formula; symmetry; case; functional; result; measured
cubic YS; Fm-3m, No. 225; lattice fixed to that of ScS; PET-OMAD-S (machine-learned potential); "shear modulus (Hill average) 65.37 GPa; Young's modulus (Hill average) 176.5 GPa; elastic constant C11 516.5 GPa; elastic constant C12 35.45 GPa; elastic constant C44 15.72 GPa; Poisson's ratio (Hill average) 0.350"; unstrained YS (NaCl type, Fm-3m): shear modulus = 48.88 GPa (polycrystal), Poisson's ratio = 0.284 (polycrystal)
triclinic ordered NbAs0.25P0.75; P1, No. 1; -; PET-MAD-S 1.6 (machine-learned potential); "shear modulus (Hill average) 96.31 GPa; Young's modulus (Hill average) 242.1 GPa; highest zone-centre vibration of the computed cell 385.3 cm⁻¹; energy relative to the C2 order -3.572 meV/atom"; -
tetragonal Cd3SSe2; I-4m2, No. 119; -; Stillinger-Weber (force field); "shear modulus (Hill average) 34.25 GPa; Young's modulus (Hill average) 85.34 GPa; elastic constant C11 104.1 GPa; elastic constant C12 26.44 GPa; elastic constant C13 37.16 GPa; elastic constant C33 93.66 GPa"; -
21R-SiC; -; -; Tersoff (force field); "shear modulus (Hill average) 182.1 GPa; Young's modulus (Hill average) 429.9 GPa; elastic constant C11 485.2 GPa; elastic constant C12 123.2 GPa; elastic constant C13 64.45 GPa; elastic constant C33 544.0 GPa"; SiC (α, P63mc): shear modulus = 191 GPa (polycrystal, dynamic resonance), Young's modulus = 410 GPa (ceramic)
ScAl2Sb3; P-6m2; -; PET-OMAD-S (machine-learned potential); "shear modulus (Hill average) 23.13 GPa; Young's modulus (Hill average) 62.12 GPa; elastic constant C11 92.65 GPa; elastic constant C12 51.02 GPa; elastic constant C13 51.83 GPa; elastic constant C33 96.98 GPa"; -
rhombohedral LaBiAl2O6; R3, No. 146; -; PET-OMat-S (machine-learned potential); "shear modulus (Hill average) 95.09 GPa; Young's modulus (Hill average) 237.1 GPa; elastic constant C11 314.5 GPa; elastic constant C12 113.0 GPa; elastic constant C13 62.84 GPa; elastic constant C33 301.7 GPa"; -
monoclinic Sr2HfZrO6; C2/m, No. 12; -; MACE-MPA-0 (machine-learned potential); "shear modulus (Hill average) 83.60 GPa; Young's modulus (Hill average) 212.4 GPa; Poisson's ratio (Hill average) 0.271; longitudinal speed of sound in a polycrystal 6.477 km/s; transverse speed of sound in a polycrystal 3.633 km/s; elastic Debye temperature 497.3 K"; -
orthorhombic HfTa3CN3; Amm2, No. 38; -; PET-OMat-S (machine-learned potential); "shear modulus (Hill average) 120.1 GPa; Young's modulus (Hill average) 317.4 GPa"; -
YAlN2; C2/m; -; PET-MAD-S 1.6 (machine-learned potential); "shear modulus (Hill average) 99.19 GPa; Young's modulus (Hill average) 238.6 GPa; Poisson's ratio (Hill average) 0.203; longitudinal speed of sound in a polycrystal 7.422 km/s; transverse speed of sound in a polycrystal 4.532 km/s; elastic Debye temperature 644.3 K"; -
trigonal BaGaGeH; P3m1, No. 156; -; MACE-MPA-0 (machine-learned potential); "shear modulus (Hill average) 27.38 GPa; Young's modulus (Hill average) 66.73 GPa; elastic constant C11 87.55 GPa; elastic constant C12 23.86 GPa; elastic constant C13 22.24 GPa; elastic constant C33 53.51 GPa"; -
cubic AlSb; Pa-3, No. 205; -; GGA-PBEsol; "shear modulus (Hill average) 30.17 GPa; Young's modulus (Hill average) 76.27 GPa; elastic constant C11 91.00 GPa; elastic constant C12 35.24 GPa; elastic constant C44 31.81 GPa; Poisson's ratio (Hill average) 0.264"; "AlSb (F-43m): shear modulus = 32.5 GPa (isotropic average), Young's modulus = 83 GPa (polycrystal, 298 K); AlSb (zincblende, F-43m): Poisson's ratio = 0.33"
tetragonal Fe5Co3Mn2; P4/mmm, No. 123; -; PET-OMat-S (machine-learned potential); "shear modulus (Hill average) 85.39 GPa; Young's modulus (Hill average) 223.3 GPa; elastic constant C11 265.6 GPa; elastic constant C12 166.0 GPa; elastic constant C13 154.4 GPa; elastic constant C33 261.8 GPa"; -